Relaxed structures from a DFT study of Pt on Si's site next to Sb on Si's site in Si (Fd-3m)

They can include metastable forms and reference structures, such as a clean host or a free molecule. Learned potentials proposed many of the starting structures, and made any amorphous part.

A periodic cell (PtSbSi254, charge +1), relaxed in DD-r2SCAN (8.5% exact exchange):
256
Lattice="-10.8755 10.8755 10.8755 10.8755 -10.8755 10.8755 10.8755 10.8755 -10.8755" pbc="T T T"
Si 10.875 10.872 -10.871
Si 9.514 9.514 -9.513
Si 8.157 10.874 -8.153
Si 14.948 6.799 -6.801
Si 6.795 9.517 -6.797
Si 12.229 9.513 -6.798
Si 8.149 8.154 -5.441
Si 13.588 8.154 -5.442
Si 5.445 10.876 -5.429
Si 10.875 10.873 -5.436
Si 5.439 16.304 -5.424
Si 4.077 4.106 -4.05
Si 6.794 6.795 -4.08
Si 12.231 6.793 -4.084
Si 4.08 9.519 -4.076
Si 9.509 9.515 -4.084
Si 6.808 12.234 -4.064
Si 4.079 14.948 -4.071
Si 13.588 5.385 -2.772
Si 8.152 5.436 -2.721
Si 2.715 5.456 -2.701
Si 5.437 8.157 -2.719
Si 10.862 8.155 -2.728
Si 2.72 10.879 -2.719
Si 8.173 10.872 -2.699
Si 5.44 13.591 -2.712
Si 4.078 1.36 -1.356
Si 14.948 1.356 -1.358
Si 6.794 4.076 -1.361
Si 12.231 4.073 -1.364
Si 17.679 4.062 -1.367
Si 14.98 6.713 -1.444
Si 9.511 6.798 -1.359
Si 1.363 9.521 -1.358
Si 6.797 9.517 -1.358
Si 12.222 9.523 -1.374
Si 4.077 12.235 -1.357
Si 20.385 1.355 -1.348
Si 1.364 4.084 -1.348
Si 4.08 6.808 -1.349
Si 13.515 7.985 -0.172
Si 5.437 0 0.002
Si 16.308 0.001 0.005
Si 2.722 2.719 0.005
Si 8.149 2.716 -0.003
Si 13.588 2.714 -0.002
Si 19.033 2.71 0.008
Si 0.008 5.437 0.008
Si 5.437 5.437 0
Si 10.862 5.428 -0.002
Si 16.321 5.41 -0.008
Si 2.718 8.162 0.005
Si 8.153 8.157 0
Si 0.004 10.881 -0.002
Si 5.436 10.875 0
Si 2.718 13.603 -0.007
Si 0.003 16.32 -0.003
Si 4.078 -1.36 1.359
Si 9.514 -1.357 1.358
Si 14.954 -1.36 1.359
Si 1.371 1.348 1.36
Si 6.795 1.36 1.36
Si 12.229 1.358 1.356
Si 17.671 1.356 1.365
Si -1.326 4.044 1.358
Si 4.08 4.08 1.362
Si 9.509 4.073 1.359
Si 14.956 4.066 1.357
Si 1.363 6.799 1.365
Si 6.797 6.799 1.36
Si 12.222 6.782 1.367
Si -1.347 9.514 1.357
Si 4.079 9.516 1.359
Si 9.505 9.521 1.365
Si 1.36 12.24 1.356
Si 6.793 12.235 1.359
Si -1.354 14.961 1.359
Si 4.075 14.956 1.358
Si 1.359 17.675 1.36
Si 5.432 -2.714 2.72
Si 10.875 -2.714 2.715
Si 16.312 -2.717 2.719
Si 2.724 -0.006 2.721
Si 8.157 0.003 2.717
Si 13.6 0.002 2.713
Si 0.02 2.698 2.724
Si 5.445 2.727 2.719
Si 10.875 2.72 2.717
Si 16.315 2.714 2.725
Si -2.666 5.385 2.725
Si 2.72 5.437 2.722
Si 13.6 5.43 2.713
Si 8.173 5.457 2.715
Si 0.004 8.154 2.725
Si 5.436 8.157 2.719
Si 10.914 8.217 2.713
Si -2.711 10.87 2.713
Si 2.717 10.87 2.713
Si 8.149 10.883 2.727
Si -0.002 13.595 2.717
Si 5.433 13.594 2.715
Si 2.715 16.313 2.717
Si -0.009 19.025 2.719
Si 9.51 -4.067 4.074
Si 14.953 -4.074 4.079
Si 6.795 -1.354 4.075
Si 12.246 -1.359 4.066
Si -1.358 1.357 4.081
Si 4.081 1.365 4.077
Si 9.517 1.362 4.076
Si 14.956 1.358 4.084
Si -4.074 4.073 4.082
Si 1.362 4.077 4.081
Si 6.808 4.093 4.077
Si 12.236 4.079 4.077
Si -1.354 6.793 4.082
Si 4.077 6.799 4.079
Si 9.542 6.827 4.078
Si 14.946 6.782 4.091
Si -4.063 9.523 4.091
Si 1.36 9.513 4.084
Si 6.793 9.516 4.079
Si -1.36 12.234 4.077
Si 4.077 12.223 4.067
Si 9.479 12.256 4.1
Si 1.357 14.952 4.076
Si 6.786 14.959 4.074
Si -1.374 17.661 4.077
Si 8.157 -2.711 5.429
Si 13.597 -2.714 5.437
Si 5.44 0.006 5.433
Si 10.896 0.005 5.417
Si -2.715 2.715 5.446
Si 2.721 2.719 5.439
Si 8.161 2.727 5.434
Si 13.596 2.72 5.438
Si 0.004 5.433 5.446
Si 5.44 5.445 5.435
Si 10.882 5.448 5.431
Si 2.718 8.149 5.446
Si 8.159 8.164 5.437
Si -0.002 10.873 5.438
Si 5.433 10.872 5.437
Si -2.73 13.588 5.431
Si 2.713 13.574 5.417
Si -0.008 16.309 5.434
Si 5.43 16.312 5.429
Si 10.86 -5.411 5.453
Si -2.709 8.155 5.451
Si 10.82 10.919 5.493
Si 8.129 13.61 5.453
Si 9.51 -6.792 6.803
Si 6.804 -4.086 6.781
Si 12.239 -4.067 6.803
Si 4.08 -1.362 6.785
Si 9.55 -1.361 6.763
Si 1.36 1.358 6.798
Si 6.801 1.363 6.792
Si 12.237 1.362 6.796
Si -1.357 4.075 6.805
Si 4.079 4.085 6.792
Si 9.519 4.086 6.794
Si -4.079 6.798 6.802
Si 1.36 6.786 6.812
Si 6.799 6.8 6.795
Si 12.235 6.827 6.771
Si -6.803 9.521 6.808
Si -1.354 9.515 6.804
Si 4.075 9.514 6.799
Si 9.487 9.517 6.825
Si -4.108 12.235 6.771
Si 1.357 12.232 6.796
Si 6.786 12.23 6.803
Si 4.08 14.92 6.763
Si -1.368 14.951 6.794
Si 5.445 -2.727 8.129
Si 2.724 -0.006 8.148
Si 8.209 0.006 8.103
Si 5.439 2.732 8.147
Si 13.598 5.457 8.14
Si -2.739 10.872 8.14
Si 10.86 -8.141 8.184
Si 8.154 -5.436 8.159
Si 10.884 -2.711 8.156
Si 0.006 2.712 8.167
Si 10.879 2.727 8.152
Si -2.717 5.436 8.161
Si 2.722 5.421 8.176
Si 8.158 5.442 8.155
Si -5.438 8.157 8.16
Si 0.003 8.154 8.163
Si 5.437 8.157 8.156
Si 10.876 8.164 8.154
Si -8.165 10.883 8.164
Si 2.715 10.874 8.156
Si 8.138 10.879 8.175
Si -5.446 13.593 8.154
Si -0.008 13.59 8.152
Si 5.43 13.586 8.156
Si 6.882 -1.386 9.431
Si 9.532 -4.086 9.509
Si -1.334 1.359 9.546
Si 4.071 1.372 9.501
Si 9.521 1.363 9.512
Si -4.077 4.076 9.519
Si 1.359 4.052 9.546
Si 6.796 4.083 9.517
Si 12.235 4.093 9.505
Si -6.798 6.799 9.516
Si -1.358 6.795 9.519
Si 4.077 6.797 9.517
Si 9.517 6.8 9.514
Si -9.517 9.516 9.52
Si -4.08 9.517 9.516
Si 1.359 9.517 9.518
Si 6.786 9.514 9.527
Si -1.374 12.234 9.505
Si 5.61 0.079 10.703
Si 8.184 -2.727 10.868
Si 0.038 -0.006 10.936
Si -2.717 2.718 10.883
Si 2.725 2.68 10.936
Si 8.166 2.732 10.873
Si -5.438 5.438 10.876
Si 0.001 5.435 10.883
Si 5.437 5.441 10.876
Si -8.157 8.157 10.877
Si -2.719 8.157 10.876
Si 2.719 8.158 10.876
Si 8.156 8.157 10.876
Si -0.009 10.876 10.868
Sb 4.207 -1.487 12.107
Si 6.882 -4.163 12.208
Si 6.812 1.372 12.242
Si -1.388 4.106 12.236
Si 4.073 4.089 12.24
Si -4.089 6.808 12.232
Si 1.359 6.801 12.235
Si 6.795 6.797 12.236
Si 1.324 1.394 12.388
Pt 2.732 -0.014 13.58
Si 5.377 2.68 13.588
Si -0.056 2.774 13.638
Si 2.711 5.445 13.602
Si 8.137 5.421 13.591
Si -2.738 5.456 13.598
Si 5.61 -2.891 13.673
Si 1.324 -1.206 14.989
Si 3.925 1.394 14.989
Si 1.337 4.115 14.975
Si 6.767 4.052 14.954
Si 2.725 -2.659 16.275
Si 5.377 -0.006 16.275
Si 5.43 5.435 16.312
Si 2.675 2.774 16.368
Si 1.337 1.381 17.709

A periodic cell (PtSbSi254, net moment 1 μB), relaxed in DD-r2SCAN (8.5% exact exchange):
256
Lattice="-10.8755 10.8755 10.8755 10.8755 -10.8755 10.8755 10.8755 10.8755 -10.8755" pbc="T T T"
Si 9.519 9.518 -9.517
Si 10.88 8.162 -8.157
Si 8.161 10.874 -8.154
Si 9.523 6.807 -6.796
Si 6.799 9.518 -6.795
Si 5.439 5.442 -5.436
Si 10.873 5.44 -5.436
Si 8.157 8.16 -5.435
Si 13.59 8.157 -5.434
Si 5.446 10.876 -5.429
Si 5.438 16.301 -5.426
Si 4.075 4.107 -4.059
Si 9.514 4.077 -4.078
Si 6.797 6.801 -4.077
Si 12.233 6.798 -4.073
Si 4.08 9.518 -4.077
Si 9.513 9.518 -4.073
Si 6.809 12.232 -4.061
Si 4.079 14.946 -4.071
Si 13.59 5.392 -2.759
Si 8.154 5.437 -2.719
Si 2.719 5.456 -2.705
Si 5.437 8.159 -2.717
Si 10.867 8.161 -2.712
Si 2.721 10.878 -2.718
Si 8.174 10.876 -2.693
Si 5.44 13.591 -2.711
Si 14.949 1.355 -1.356
Si 1.364 4.076 -1.363
Si 6.793 4.074 -1.365
Si 12.231 4.07 -1.361
Si 17.68 4.062 -1.365
Si 14.973 6.724 -1.422
Si 9.51 6.796 -1.355
Si 1.363 9.52 -1.356
Si 6.795 9.516 -1.356
Si 4.078 12.235 -1.356
Si 4.078 6.808 -1.349
Si 13.524 8.005 -0.132
Si 16.308 0 0.007
Si 2.722 2.715 -0.005
Si 8.147 2.712 -0.005
Si 13.589 2.713 0.001
Si 19.04 2.708 0.001
Si 0.011 5.43 0.001
Si 5.434 5.434 -0.002
Si 10.859 5.422 0.001
Si 16.322 5.41 -0.004
Si 2.719 8.161 0.007
Si 8.147 8.155 0.003
Si 0.005 10.88 0.001
Si 5.436 10.876 0.003
Si 2.718 13.603 -0.006
Si 0.006 16.322 -0.005
Si 9.51 -1.358 1.356
Si 14.954 -1.36 1.362
Si 1.373 1.345 1.356
Si 6.79 1.355 1.356
Si 12.228 1.357 1.359
Si 17.676 1.355 1.362
Si -1.321 4.039 1.357
Si 4.076 4.074 1.358
Si 9.502 4.066 1.359
Si 14.956 4.065 1.36
Si 1.363 6.793 1.362
Si 6.791 6.792 1.36
Si 12.21 6.774 1.371
Si -1.346 9.513 1.36
Si 4.078 9.515 1.362
Si 9.501 9.509 1.368
Si 1.361 12.241 1.359
Si 6.793 12.235 1.362
Si -1.348 14.967 1.359
Si 4.076 14.96 1.356
Si 1.363 17.68 1.356
Si 5.429 -2.711 2.719
Si 10.872 -2.714 2.715
Si 16.316 -2.716 2.721
Si 2.724 -0.006 2.72
Si 8.152 0.002 2.717
Si 13.598 0.001 2.716
Si 0.025 2.694 2.724
Si 5.432 2.713 2.719
Si 10.871 2.717 2.719
Si 16.319 2.713 2.724
Si -2.66 5.378 2.726
Si 2.72 5.432 2.722
Si 8.142 5.426 2.718
Si 13.598 5.427 2.714
Si 0.006 8.15 2.724
Si 5.434 8.153 2.721
Si 10.851 8.151 2.727
Si -2.709 10.871 2.714
Si 2.717 10.871 2.716
Si 8.148 10.88 2.726
Si 0.001 13.598 2.719
Si 5.432 13.597 2.715
Si -2.708 16.327 2.718
Si 2.717 16.317 2.717
Si 12.141 9.598 4.043
Si 4.073 -4.074 4.078
Si 9.508 -4.067 4.076
Si 14.956 -4.074 4.08
Si 1.36 -1.356 4.082
Si 6.792 -1.354 4.078
Si 12.243 -1.359 4.068
Si -1.355 1.356 4.084
Si 4.075 1.358 4.082
Si 9.513 1.359 4.078
Si 14.958 1.357 4.083
Si -4.071 4.07 4.084
Si 1.363 4.073 4.084
Si 6.787 4.071 4.08
Si 12.233 4.076 4.078
Si -1.352 6.79 4.084
Si 4.076 6.794 4.081
Si 9.498 6.782 4.078
Si 14.945 6.779 4.094
Si -4.061 9.524 4.094
Si 1.361 9.511 4.083
Si 6.792 9.513 4.08
Si -1.358 12.236 4.078
Si 4.078 12.227 4.068
Si 9.483 12.252 4.098
Si -4.064 14.971 4.078
Si 1.359 14.957 4.078
Si 6.785 14.961 4.076
Si 10.863 -5.413 5.449
Si 8.155 -2.711 5.434
Si 13.597 -2.714 5.437
Si 0.003 -0.001 5.447
Si 5.436 0.003 5.441
Si 10.891 0.003 5.421
Si -2.712 2.713 5.449
Si 2.719 2.716 5.447
Si 8.153 2.72 5.439
Si 13.597 2.719 5.438
Si 0.005 5.431 5.449
Si 5.434 5.437 5.44
Si 10.873 5.44 5.433
Si 2.718 8.148 5.447
Si -2.707 8.156 5.45
Si 8.151 8.155 5.439
Si -0.001 10.873 5.438
Si 5.433 10.872 5.437
Si -2.722 13.596 5.433
Si 2.715 13.578 5.421
Si 8.132 13.606 5.449
Si 5.43 16.315 5.434
Si 10.825 10.887 5.461
Si 9.512 -6.794 6.798
Si 6.801 -4.083 6.789
Si 12.238 -4.068 6.802
Si 4.078 -1.36 6.799
Si 9.544 -1.36 6.771
Si 1.361 1.357 6.81
Si 6.796 1.361 6.803
Si 12.237 1.361 6.796
Si -1.354 4.072 6.812
Si 4.076 4.081 6.802
Si 9.516 4.08 6.797
Si -4.079 6.798 6.799
Si 1.362 6.785 6.814
Si 6.793 6.797 6.798
Si 12.236 6.824 6.763
Si -1.353 9.515 6.805
Si 4.075 9.514 6.799
Si 9.487 9.519 6.816
Si -4.106 12.233 6.762
Si 1.358 12.232 6.796
Si 6.786 12.231 6.802
Si 4.079 14.925 6.771
Si 5.443 -2.725 8.144
Si 8.202 0.003 8.117
Si 13.593 5.456 8.136
Si -5.449 8.167 8.136
Si 10.874 8.162 8.146
Si -2.738 10.877 8.136
Si -5.444 13.595 8.145
Si 10.874 -8.156 8.155
Si 8.157 -5.439 8.158
Si 10.883 -2.712 8.157
Si 2.723 -0.005 8.168
Si 0.007 2.711 8.181
Si 5.433 2.726 8.163
Si 10.879 2.723 8.154
Si -2.719 5.437 8.161
Si 2.718 5.42 8.182
Si 8.157 5.44 8.156
Si 0.003 8.154 8.164
Si 5.434 8.157 8.158
Si 2.716 10.873 8.157
Si 8.138 10.874 8.171
Si -0.005 13.59 8.154
Si 5.431 13.586 8.157
Si 9.532 -4.086 9.51
Si 6.869 -1.379 9.454
Si 1.345 -1.347 9.527
Si 4.066 1.373 9.527
Si 9.523 1.363 9.515
Si -4.077 4.077 9.52
Si 6.797 4.084 9.521
Si 12.238 4.092 9.504
Si -6.798 6.804 9.503
Si -1.358 6.795 9.52
Si 4.077 6.799 9.519
Si 9.519 6.801 9.511
Si -4.086 9.517 9.503
Si 1.359 9.516 9.52
Si 6.786 9.515 9.526
Si -6.799 12.233 9.506
Si -1.374 12.231 9.504
Si 9.517 12.23 9.513
Si -1.331 1.352 9.559
Si 1.367 4.05 9.558
Si 5.589 0.069 10.744
Si 8.183 -2.729 10.872
Si -2.717 2.72 10.885
Si 8.172 2.734 10.876
Si -5.441 5.443 10.869
Si -0.001 5.436 10.885
Si 5.439 5.446 10.878
Si -8.156 8.16 10.868
Si -2.725 8.159 10.869
Si 2.718 8.158 10.879
Si 8.159 8.16 10.874
Si -10.872 10.872 10.871
Si -5.442 10.874 10.868
Si -0.009 10.876 10.869
Si 0.04 0.006 10.964
Si 2.713 2.679 10.964
Si 6.887 -4.169 12.214
Sb 4.187 -1.469 12.184
Si 6.819 1.384 12.247
Si -1.392 4.11 12.241
Si 4.085 4.093 12.243
Si -4.094 6.812 12.231
Si 1.358 6.801 12.237
Si 6.802 6.803 12.236
Si -6.799 9.517 12.23
Si 1.336 1.383 12.427
Pt 2.713 0.005 13.647
Si 5.442 2.743 13.602
Si -0.06 2.778 13.634
Si 2.714 5.445 13.602
Si -2.743 5.461 13.596
Si 5.618 -2.9 13.678
Si 3.995 1.453 14.918
Si 1.342 4.111 14.973
Si 2.697 -2.659 16.249
Si 5.377 0.021 16.249
Si 2.707 2.769 16.336
Si 4.065 -1.347 17.643
Si 1.35 1.368 17.662
Si 2.712 0.007 19.017
Si 1.361 -1.358 20.381

A periodic cell (PtSbSi254, charge -1), relaxed in DD-r2SCAN (8.5% exact exchange):
256
Lattice="-10.8755 10.8755 10.8755 10.8755 -10.8755 10.8755 10.8755 10.8755 -10.8755" pbc="T T T"
Si 10.715 8.155 -8.054
Si 8.138 8.139 -5.446
Si 9.56 9.533 -4.189
Si 6.783 6.795 -4.08
Si 6.799 12.238 -4.088
Si 4.073 14.965 -4.065
Si 12.175 6.676 -3.992
Si 10.858 8.172 -2.751
Si 8.187 10.861 -2.771
Si 5.432 2.714 -2.711
Si 8.149 5.436 -2.725
Si 13.605 5.384 -2.682
Si 5.432 8.157 -2.722
Si 5.44 13.593 -2.722
Si 2.718 16.325 -2.693
Si 6.796 4.079 -1.359
Si 4.077 6.803 -1.361
Si 9.512 6.806 -1.376
Si 1.361 9.518 -1.359
Si 6.814 9.521 -1.389
Si 4.08 12.232 -1.366
Si 4.074 1.363 -1.341
Si 12.234 4.045 -1.335
Si 1.353 14.969 -1.337
Si 5.414 -0.003 0.038
Si 10.875 -0.003 0.004
Si 2.712 2.749 -0.014
Si 8.16 2.721 -0.002
Si 13.593 2.699 0.018
Si 0.002 5.446 -0.003
Si 5.44 5.447 -0.002
Si 10.876 5.443 -0.013
Si 2.719 8.159 0.001
Si 8.157 8.161 -0.012
Si 0.003 10.876 0.004
Si 5.45 10.872 -0.017
Si 2.719 13.587 -0.007
Si 0.002 16.337 0.038
Si 0.005 -0.006 0.062
Si 9.521 9.518 1.346
Si 6.805 12.23 1.347
Si 9.516 -1.363 1.362
Si 14.949 -1.361 1.362
Si 4.023 -1.308 1.448
Si 12.233 1.349 1.372
Si 1.385 1.403 1.371
Si 6.802 1.368 1.361
Si 17.654 1.365 1.356
Si 4.086 4.089 1.355
Si 9.52 4.088 1.354
Si 14.947 4.081 1.361
Si 1.361 6.801 1.362
Si 6.804 6.806 1.354
Si 12.233 6.801 1.351
Si -1.35 9.518 1.372
Si 4.088 9.518 1.351
Si 1.362 12.234 1.361
Si 4.076 14.942 1.351
Si 1.307 17.728 1.448
Si 8.16 0.004 2.719
Si 13.594 -0.003 2.727
Si 19.009 0.011 2.706
Si -0.011 2.741 2.706
Si 10.877 2.726 2.718
Si 16.303 2.727 2.72
Si 5.499 2.782 2.714
Si 2.723 5.442 2.718
Si 13.589 5.445 2.717
Si 8.185 5.469 2.716
Si 0.002 8.156 2.727
Si 5.443 8.16 2.717
Si 10.883 8.166 2.713
Si 2.725 10.873 2.716
Si 8.164 10.872 2.712
Si -0.004 13.591 2.719
Si 5.446 13.586 2.712
Si 2.708 16.297 2.704
Si 2.72 0.16 2.822
Pt 1.314 -1.315 3.876
Si 6.808 -1.361 4.083
Si 12.233 -1.361 4.078
Si 17.666 -1.359 4.073
Si -1.41 1.41 4.052
Si 9.519 1.366 4.077
Si 14.949 1.365 4.084
Si 4.157 1.451 4.068
Si 1.358 4.085 4.073
Si 6.839 4.123 4.078
Si 12.234 4.086 4.081
Si -1.366 6.801 4.084
Si 4.083 6.802 4.075
Si 9.535 6.817 4.081
Si 1.361 9.517 4.078
Si 6.806 9.516 4.077
Si -1.366 12.231 4.077
Si 4.088 12.228 4.076
Si 1.36 14.943 4.083
Si -1.452 17.593 4.068
Si 0.006 -0.006 5.208
Sb 2.764 -2.764 5.384
Si 8.169 -2.722 5.435
Si 13.594 -2.718 5.432
Si 5.469 0.036 5.426
Si 10.878 0.006 5.437
Si 16.311 0.001 5.435
Si -2.75 2.749 5.427
Si 2.736 2.736 5.429
Si 8.174 2.738 5.438
Si 13.593 2.729 5.444
Si -0.001 5.44 5.434
Si 5.448 5.449 5.438
Si 10.883 5.449 5.445
Si -2.729 8.157 5.445
Si 2.717 8.157 5.432
Si 8.165 8.162 5.444
Si -0.007 10.872 5.437
Si 5.446 10.872 5.44
Si -2.738 13.577 5.438
Si 2.722 13.581 5.435
Si -0.036 16.281 5.426
Si 1.342 1.315 6.686
Si 14.947 -6.802 6.802
Si 6.821 -4.088 6.799
Si 12.235 -4.073 6.789
Si 9.522 -1.356 6.795
Si 14.951 -1.358 6.793
Si 6.82 1.377 6.799
Si 12.234 1.368 6.802
Si -1.363 4.075 6.788
Si 4.08 4.092 6.795
Si 9.525 4.089 6.804
Si -4.09 6.802 6.81
Si 1.357 6.799 6.793
Si 6.802 6.803 6.802
Si 12.236 6.804 6.815
Si -6.805 9.514 6.815
Si -1.368 9.516 6.802
Si 4.072 9.515 6.789
Si 9.523 9.514 6.812
Si -4.09 12.225 6.804
Si 1.356 12.229 6.795
Si 6.811 12.223 6.805
Si -1.378 14.931 6.799
Si 4.087 14.929 6.799
Si 4.199 -1.3 6.884
Si 13.592 -5.425 8.147
Si 2.703 0.017 8.125
Si 0.014 2.688 8.104
Si 5.425 8.158 8.147
Si 10.878 -8.166 8.175
Si 8.17 -5.445 8.162
Si 5.491 -2.73 8.193
Si 10.879 -2.716 8.154
Si 8.167 0.003 8.158
Si 13.594 0 8.153
Si 5.439 2.726 8.15
Si 10.88 2.73 8.168
Si -2.718 5.435 8.153
Si 2.717 5.442 8.154
Si 8.161 5.443 8.165
Si -5.451 8.157 8.182
Si 0 8.157 8.153
Si 10.879 8.16 8.182
Si -8.161 10.871 8.181
Si -2.731 10.87 8.168
Si 2.715 10.872 8.154
Si 8.165 10.872 8.175
Si -0.004 13.584 8.158
Si 5.445 13.58 8.162
Si 9.53 -9.531 9.55
Si 6.8 -6.801 9.518
Si 12.239 -6.776 9.504
Si 4.081 -4.082 9.516
Si 9.523 -4.073 9.517
Si 1.362 -1.363 9.489
Si 6.83 -1.359 9.54
Si -1.353 1.352 9.481
Si 4.069 1.363 9.499
Si 9.521 1.36 9.518
Si -4.08 4.079 9.514
Si 1.354 4.061 9.486
Si 6.796 4.079 9.517
Si -1.357 6.795 9.509
Si 4.072 6.798 9.515
Si 9.512 6.801 9.534
Si -4.094 9.522 9.539
Si 1.357 9.514 9.516
Si 6.776 9.512 9.504
Si -1.361 12.23 9.518
Si 4.073 12.227 9.517
Si -6.82 6.819 9.562
Si -9.523 9.522 9.554
Si 8.156 -8.156 10.882
Si 5.439 -5.44 10.877
Si 2.716 -2.717 10.863
Si 8.176 -2.718 10.893
Si 0.002 -0.003 10.852
Si 5.432 -0.001 10.862
Si -2.711 2.71 10.856
Si 2.714 2.718 10.864
Si 8.154 2.714 10.874
Si -5.44 5.439 10.879
Si 0.003 5.425 10.858
Si 5.428 5.435 10.874
Si -8.179 8.179 10.948
Si -2.712 8.155 10.869
Si 2.716 8.156 10.877
Si 8.126 8.163 10.862
Si 5.429 10.873 10.873
Si 9.51 -6.779 12.232
Si 6.793 -4.072 12.236
Si 4.074 -1.358 12.226
Si 1.357 1.354 12.221
Si 6.787 1.355 12.23
Si -1.355 4.07 12.222
Si 4.068 4.071 12.229
Si 9.507 4.073 12.237
Si -4.067 6.799 12.227
Si 1.357 6.787 12.227
Si 6.786 6.789 12.231
Si 9.472 9.49 12.247
Si 8.148 -5.428 13.595
Si 5.43 -2.714 13.592
Si 2.708 -0.008 13.588
Si 8.149 -0.002 13.594
Si 0.003 2.711 13.588
Si 5.405 2.69 13.591
Si -2.711 5.429 13.588
Si 2.715 5.432 13.592
Si 8.093 5.376 13.59
Si 0.002 8.15 13.591
Si -5.422 8.167 13.579
Si 5.433 8.152 13.594
Si -4.021 4.021 14.949
Si -6.627 6.627 14.877
Si 6.771 -6.772 14.954
Si 4.067 -4.068 14.956
Si 1.364 -1.365 14.956
Si 6.789 -1.36 14.957
Si -1.334 1.334 14.951
Si 4.058 1.34 14.957
Si 6.751 4.036 14.953
Si 1.359 4.069 14.953
Si -1.353 6.787 14.952
Si 4.073 6.792 14.951
Si 5.42 -5.421 16.319
Si 2.716 -2.717 16.323
Si 0.013 -0.014 16.322
Si 5.425 -0.008 16.321
Si -2.681 2.68 16.317
Si 2.713 2.71 16.32
Si -5.353 5.352 16.33
Si 0.003 5.429 16.315
Si 5.426 5.427 16.313
Si 1.361 1.352 17.688
Si -1.348 4.064 17.68
